Computed values

La3 N4 Zr1 (space group No. 65) / r2SCAN / V/N: 17 Å^3/atom
NpPu4O10 (space group I4/m) / r2SCAN+U / Np local moment: 2.67 μB / Pu local moment: 3.67 μB
Mn5Al (space group C2/m) / r2SCAN / net magnetization: 0.0 μB per atom
Au1 Nb4 Te8 (space group No. 166) / r2SCAN+rVV10 / magnetisation μ_0M: 0.037 T / P(E_F): -2 %
Ga1 Mg1 Zn6 (space group No. 25) / r2SCAN / formation energy per atom: 0.0 eV atom⁻¹
Nb1 Se6 Ti2 (space group No. 12) / r2SCAN+rVV10 / unscreened Drude plasma energy: 2.95 eV / minimum principal-axis bare plasma energy ħω_p,min: 0.98 eV / first (lowest) plasmon energy: 19.80 eV / solar absorptivity of the opaque material: 59 % / daylight transmittance of a 10 nm film: 64 % / energy width ΔE of the hyperbolic window: 0.12 eV
Cu2 In1 Ni1 S4 (space group No. 121) / r2SCAN / mean atoms-in-molecules (AIM) charge on Cu: 0.59 e / mean atoms-in-molecules (AIM) charge on Ni: 0.74 e / mean atoms-in-molecules (AIM) charge on In: 1.31 e / mean atoms-in-molecules (AIM) charge on S: -0.81 e
Mn1 Nb8 (space group No. 139) / r2SCAN / bulk modulus B: 151 GPa